With LAK on r2SCAN geometries, we obtain for an O atom (neighbours Zn at 1.81 Å (which has 3 O), Zn at 1.97 Å (4 O), In at 2.08 Å (4 O); 3.97 Å from the defect) at an O vacancy holding one H (charge 0; as H on metal; the missing O was bonded to 3 In and 1 Zn; nearest metals Zn at 1.9 Å, In at 2.2 Å, In at 2.8 Å, In at 3.4 Å and Zn at 3.8 Å) in amorphous phase of In-Ga-Zn-O with 1:1:2 cation stoichiometry (remark: a learned potential made the glass; this form is never the stable one in HSE06) an integrated s spin density within the atom's PAW sphere of 0.006 electrons and a p component of the local spin magnetization in the PAW sphere of 0.114 electrons.

Calculations on a Ga atom (neighbours O at 1.83, 1.85 and 1.87 Å; nearest metal Ga at 2.71 Å; 1.9 Å from the defect) with the most spin in its sphere at an O vacancy (charge +1; the missing O was bonded to 3 Ga; nearest metals Ga at 1.5 Å, Ga at 1.9 Å, Ga at 2.1 Å, Ga at 3.2 Å and Ga at 3.5 Å) in amorphous ternary oxide containing indium and gallium in a mole ratio of 1 to 5 with DFT-r2SCAN (remark: a learned potential made the glass; this form is never the stable one in HSE06) yield an integrated s spin density within the atom's PAW sphere of 0.111 electrons, a p component of the local spin magnetization in the PAW sphere of 0.126 electrons and a l = 2 spin population in the atom's PAW augmentation sphere of 0.004 electrons.

Calculations on a Zn atom (neighbours O at 1.86, 1.90 and 2.05 Å; nearest metal In at 2.95 Å; 1.92 Å from the defect) at an O vacancy (charge +1; the missing O was bonded to 1 In and 3 Zn; nearest metals Zn at 1.9 Å, Zn at 2.1 Å, In at 2.1 Å, Zn at 2.5 Å and Ga at 3.3 Å) in a-InGaZnO4 with LAK on r2SCAN geometries (remark: a learned potential made the glass; it may ionize in a larger cell; this form is never the stable one in HSE06) yield an integrated s spin density within the atom's PAW sphere of 0.036 electrons, a p component of the local spin magnetization in the PAW sphere of 0.033 electrons and a l = 2 spin population in the atom's PAW augmentation sphere of 0.006 electrons.

With HSE06 on r2SCAN geometries, we obtain for a Ga atom (neighbours O at 1.80, 1.89, 1.90 and 1.91 Å; nearest metal Ga at 2.89 Å; 2.92 Å from the defect) at interstitial H (charge 0; as unbonded H; nearest metals Ga at 2.6 Å, Ga at 2.9 Å, Ga at 2.9 Å, Ga at 2.9 Å and Ga at 3.0 Å) in a-Ga2O3 (remark: a learned potential made the glass; the structure isn't a minimum in HSE06; this form is never the stable one in HSE06) an integrated s spin density within the atom's PAW sphere of -0.001 electrons, a p component of the local spin magnetization in the PAW sphere of -0.001 electrons and a l = 2 spin population in the atom's PAW augmentation sphere of 0.000 electrons.

Calculations on an In atom (neighbours O at 2.06, 2.09, 2.10, 2.13, 2.30 and 2.62 Å; nearest metal Ga at 2.95 Å; 4.78 Å from the defect) at an O vacancy (charge +1; the missing O was bonded to 1 In, 2 Ga and 1 Zn; nearest metals Ga at 1.8 Å, In at 1.9 Å, Ga at 2.1 Å, Zn at 2.5 Å and Zn at 3.5 Å) in amorphous phase of In-Ga-Zn-O with 1:2:1 cation stoichiometry with HSE06 on r2SCAN geometries (remark: a learned potential made the glass; this form is never the stable one in HSE06) yield an integrated s spin density within the atom's PAW sphere of 0.001 electrons, a p component of the local spin magnetization in the PAW sphere of 0.001 electrons and a l = 2 spin population in the atom's PAW augmentation sphere of 0.000 electrons.

Calculations on an H atom (neighbours Ga at 1.57 Å (which has 4 O); nearest O at 2.47 and 2.63 Å) at an O vacancy holding one H (charge 0; as H on metal; the missing O was bonded to 2 Ga; nearest metals Ga at 1.8 Å, Ga at 2.5 Å, Zn at 2.7 Å, Ga at 2.8 Å and Zn at 3.0 Å) in amorphous phase of In-Ga-Zn-O with 1:4:1 cation stoichiometry with HSE06 on r2SCAN geometries (remark: a learned potential made the glass; this form is never the stable one in HSE06) yield an integrated s spin density within the atom's PAW sphere of 0.002 electrons.

With DFT-r2SCAN, we obtain for an In atom (neighbours O at 2.04, 2.11, 2.13, 2.14 and 2.44 Å; nearest metal Zn at 3.06 Å; 2.52 Å from the defect) at an O vacancy (charge +1; the missing O was bonded to 2 In and 2 Zn; nearest metals In at 2.0 Å, Zn at 2.4 Å, In at 2.5 Å, Zn at 2.7 Å and Zn at 2.8 Å) in amorphous ternary oxide containing indium and zinc in a mole ratio of 1 to 3 (remark: a learned potential made the glass; it may ionize in a larger cell; this form is never the stable one in HSE06) an integrated s spin density within the atom's PAW sphere of 0.006 electrons, a p component of the local spin magnetization in the PAW sphere of 0.002 electrons and a l = 2 spin population in the atom's PAW augmentation sphere of 0.002 electrons.

Calculations on a Zn atom (neighbours O at 1.94, 1.98 and 2.02 Å; H at 1.68 Å; nearest metal Zn at 2.97 Å; 1.68 Å from the defect) at interstitial H (charge 0; as H on metal; nearest metals Zn at 1.7 Å, Zn at 1.7 Å, In at 2.8 Å, Zn at 3.0 Å and In at 3.0 Å) in amorphous ternary oxide containing indium and zinc in a mole ratio of 1 to 5 with LAK on r2SCAN geometries (remark: a learned potential made the glass; the structure isn't a minimum in HSE06; this form is never the stable one in HSE06) yield an integrated s spin density within the atom's PAW sphere of -0.001 electrons, a p component of the local spin magnetization in the PAW sphere of 0.007 electrons and a l = 2 spin population in the atom's PAW augmentation sphere of 0.023 electrons.

Calculations on a Ga atom (neighbours O at 1.88, 1.92, 2.00, 2.01 and 2.02 Å; nearest metal Ga at 2.85 Å; 4.24 Å from the defect) at an O vacancy (charge +1; the missing O was bonded to 3 Ga; nearest metals Ga at 1.6 Å, Ga at 2.7 Å, Ga at 2.8 Å, Ga at 3.1 Å and Ga at 3.4 Å) in amorphous ternary oxide containing gallium and zinc in a mole ratio of 5 to 1 with DFT-r2SCAN (remark: a learned potential made the glass; this form is never the stable one in HSE06) yield an integrated s spin density within the atom's PAW sphere of 0.004 electrons, a p component of the local spin magnetization in the PAW sphere of 0.003 electrons and a l = 2 spin population in the atom's PAW augmentation sphere of 0.001 electrons.

Calculations on an O atom (neighbours Ga at 1.84 Å (which has 4 O), Ga at 1.87 Å (3 O), Zn at 2.03 Å (4 O); 3.14 Å from the defect) at an O vacancy holding one H (charge 0; as H on metal; the missing O was bonded to 2 Ga and 1 Zn; nearest metals Ga at 1.9 Å, Ga at 1.9 Å, Zn at 2.0 Å, Ga at 3.6 Å and Ga at 3.6 Å) in amorphous ternary oxide containing gallium and zinc in a mole ratio of 1 to 1 with DFT-r2SCAN (remark: a learned potential made the glass; it may ionize in a larger cell; this form is never the stable one in HSE06) yield an integrated s spin density within the atom's PAW sphere of 0.011 electrons and a p component of the local spin magnetization in the PAW sphere of 0.061 electrons.

With DFT-r2SCAN, we obtain for a Zn atom (neighbours O at 1.92, 1.94, 2.06 and 2.09 Å; H at 1.94 Å; nearest metal Zn at 2.71 Å; 1.94 Å from the defect) at interstitial H (charge 0; as H on metal; nearest metals Zn at 1.8 Å, Zn at 1.8 Å, Zn at 1.9 Å, Zn at 2.8 Å and In at 3.2 Å) in amorphous In-Zn oxide (In:Zn = 1:2) (remark: a learned potential made the glass; this form is never the stable one in HSE06) an integrated s spin density within the atom's PAW sphere of -0.004 electrons, a p component of the local spin magnetization in the PAW sphere of 0.000 electrons and a l = 2 spin population in the atom's PAW augmentation sphere of 0.024 electrons.

Calculations on an O atom (neighbours Ga at 1.95 Å (which has 5 O), Zn at 1.99 Å (3 O), Zn at 2.10 Å (6 O), Zn at 2.25 Å (5 O); 3.06 Å from the defect) at an O vacancy holding one H (charge 0; as H on metal; the missing O was bonded to 2 In and 2 Zn; nearest metals Zn at 1.9 Å, In at 2.1 Å, In at 2.3 Å, Zn at 2.4 Å and Ga at 2.7 Å) in amorphous In-Ga-Zn oxide (In:Ga:Zn = 2:1:2) with DFT-r2SCAN (remark: a learned potential made the glass; it may ionize in a larger cell; this form is never the stable one in HSE06) yield an integrated s spin density within the atom's PAW sphere of 0.009 electrons and a p component of the local spin magnetization in the PAW sphere of 0.085 electrons.

With DFT-r2SCAN, we obtain for an O atom (neighbours Zn at 1.94 Å (which has 4 O), In at 2.05 Å (3 O), In at 2.11 Å (5 O); 3.86 Å from the defect) at an O vacancy (charge +1; the missing O was bonded to 1 In and 3 Zn; nearest metals In at 2.0 Å, Zn at 2.4 Å, Zn at 2.5 Å, Zn at 2.7 Å and Zn at 3.7 Å) in amorphous phase of In-Ga-Zn-O with 5:1:6 cation stoichiometry (remark: a learned potential made the glass; this form is never the stable one in HSE06) an integrated s spin density within the atom's PAW sphere of 0.003 electrons and a p component of the local spin magnetization in the PAW sphere of 0.047 electrons.

With LAK on r2SCAN geometries, we obtain for a Ga atom (neighbours O at 1.83, 1.85, 1.87 and 1.88 Å; nearest metal Ga at 3.03 Å; 4.53 Å from the defect) at an O vacancy (charge +1; the missing O was bonded to 2 Ga and 1 Zn; nearest metals Ga at 1.7 Å, Ga at 1.8 Å, Zn at 2.2 Å, Zn at 3.0 Å and Ga at 3.0 Å) in amorphous Ga-Zn oxide (Ga:Zn = 2:1) (remark: a learned potential made the glass; this form is never the stable one in HSE06) an integrated s spin density within the atom's PAW sphere of 0.003 electrons, a p component of the local spin magnetization in the PAW sphere of 0.003 electrons and a l = 2 spin population in the atom's PAW augmentation sphere of 0.001 electrons.

Calculations on an In atom (neighbours O at 2.12, 2.14, 2.14, 2.14, 2.33 and 2.41 Å; nearest metal In at 3.20 Å; 3.32 Å from the defect) at interstitial H (charge 0; as H on metal; nearest metals Zn at 1.9 Å, In at 2.1 Å, In at 2.4 Å, Zn at 2.8 Å and In at 3.3 Å) in amorphous phase of In-Ga-Zn-O with 3:1:2 cation stoichiometry with HSE06 on r2SCAN geometries (remark: a learned potential made the glass; the structure isn't a minimum in HSE06; this form is never the stable one in HSE06) yield an integrated s spin density within the atom's PAW sphere of -0.002 electrons, a p component of the local spin magnetization in the PAW sphere of -0.001 electrons and a l = 2 spin population in the atom's PAW augmentation sphere of 0.000 electrons.

With DFT-r2SCAN, we obtain for an In atom (neighbours O at 2.12, 2.12, 2.15, 2.18 and 2.20 Å; nearest metal Ga at 2.97 Å; 3.4 Å from the defect) at an O vacancy holding two H (charge +1; as two H on metals; the missing O was bonded to 1 In, 1 Ga and 2 Zn; nearest metals Ga at 1.7 Å, Zn at 1.9 Å, Zn at 2.3 Å, In at 2.8 Å and Zn at 3.5 Å) in amorphous phase of In-Ga-Zn-O with 1:3:2 cation stoichiometry (remark: a learned potential made the glass; this form is never the stable one in HSE06) an integrated s spin density within the atom's PAW sphere of 0.000 electrons, a p component of the local spin magnetization in the PAW sphere of 0.001 electrons and a l = 2 spin population in the atom's PAW augmentation sphere of 0.001 electrons.

With LAK on r2SCAN geometries, we obtain for an In atom (neighbours O at 2.10, 2.11, 2.16, 2.18 and 2.22 Å; nearest metal Ga at 3.14 Å; 2.83 Å from the defect) at interstitial H (charge 0; as H on metal; nearest metals Zn at 1.9 Å, Zn at 1.9 Å, In at 2.8 Å, In at 3.0 Å and Ga at 3.2 Å) in amorphous In-Ga-Zn oxide (In:Ga:Zn = 2:3:1) (remark: a learned potential made the glass; this form is never the stable one in HSE06) an integrated s spin density within the atom's PAW sphere of -0.001 electrons, a p component of the local spin magnetization in the PAW sphere of -0.001 electrons and a l = 2 spin population in the atom's PAW augmentation sphere of 0.001 electrons.

With LAK on r2SCAN geometries, we obtain for a Zn atom (neighbours O at 1.90, 1.92, 1.99 and 2.08 Å; nearest metal Ga at 2.72 Å; 4.28 Å from the defect) at an O vacancy (charge +1; the missing O was bonded to 2 Ga and 2 Zn; nearest metals Ga at 1.8 Å, Zn at 1.9 Å, Ga at 2.4 Å, Zn at 2.4 Å and Ga at 3.5 Å) in amorphous phase of In-Ga-Zn-O with 1:3:6 cation stoichiometry (remark: a learned potential made the glass; this form is never the stable one in HSE06) an integrated s spin density within the atom's PAW sphere of 0.001 electrons, a p component of the local spin magnetization in the PAW sphere of 0.002 electrons and a l = 2 spin population in the atom's PAW augmentation sphere of 0.002 electrons.

With DFT-r2SCAN, we obtain for an In atom (neighbours O at 2.12, 2.13, 2.15, 2.16 and 2.28 Å; nearest metal In at 3.08 Å; 2.23 Å from the defect) at an O vacancy (charge +1; the missing O was bonded to 2 In and 1 Ga; nearest metals In at 1.9 Å, Ga at 2.2 Å, In at 2.2 Å, Zn at 3.8 Å and In at 3.9 Å) in amorphous In-Ga-Zn oxide (In:Ga:Zn = 2:1:1) (remark: a learned potential made the glass; this form is never the stable one in HSE06) an integrated s spin density within the atom's PAW sphere of 0.003 electrons, a p component of the local spin magnetization in the PAW sphere of 0.009 electrons and a l = 2 spin population in the atom's PAW augmentation sphere of 0.007 electrons.

Calculations on a Zn atom (neighbours O at 1.90, 1.91, 2.04 and 2.06 Å; nearest metal Zn at 2.65 Å; 3.97 Å from the defect) at an O vacancy holding one H (charge 0; as H on metal; the missing O was bonded to 2 Ga and 2 Zn; nearest metals Ga at 1.8 Å, Zn at 2.6 Å, Zn at 2.8 Å, Zn at 3.3 Å and Ga at 3.4 Å) in amorphous ternary oxide containing gallium and zinc in a mole ratio of 1 to 2 with HSE06 on r2SCAN geometries (remark: a learned potential made the glass; this form is never the stable one in HSE06) yield an integrated s spin density within the atom's PAW sphere of 0.001 electrons, a p component of the local spin magnetization in the PAW sphere of 0.001 electrons and a l = 2 spin population in the atom's PAW augmentation sphere of 0.001 electrons.

Calculations on an In atom (neighbours O at 2.11, 2.13, 2.16, 2.23 and 2.26 Å; nearest metal In at 3.24 Å; 2.22 Å from the defect) with the most spin in its sphere at an O vacancy (charge +1; the missing O was bonded to 4 In; nearest metals In at 2.2 Å, In at 2.3 Å, In at 2.3 Å, In at 2.4 Å and In at 3.6 Å) in amorphous ternary oxide containing indium and gallium in a mole ratio of 3 to 1 with LAK on r2SCAN geometries (remark: a learned potential made the glass; it may ionize in a larger cell; this form is never the stable one in HSE06) yield an integrated s spin density within the atom's PAW sphere of 0.032 electrons, a p component of the local spin magnetization in the PAW sphere of 0.025 electrons and a l = 2 spin population in the atom's PAW augmentation sphere of 0.006 electrons.

With HSE06 on r2SCAN geometries, we obtain for an In atom (neighbours O at 2.12, 2.18, 2.19, 2.23, 2.25 and 2.30 Å; nearest metal Zn at 3.10 Å; 4.81 Å from the defect) at an O vacancy (charge +1; the missing O was bonded to 1 In and 3 Zn; nearest metals In at 2.1 Å, Zn at 2.2 Å, Zn at 2.5 Å, Zn at 2.7 Å and Zn at 3.3 Å) in amorphous phase of In-Ga-Zn-O with 3:1:1 cation stoichiometry (remark: a learned potential made the glass; it may ionize in a larger cell; this form is never the stable one in HSE06) an integrated s spin density within the atom's PAW sphere of 0.006 electrons, a p component of the local spin magnetization in the PAW sphere of 0.001 electrons and a l = 2 spin population in the atom's PAW augmentation sphere of 0.000 electrons.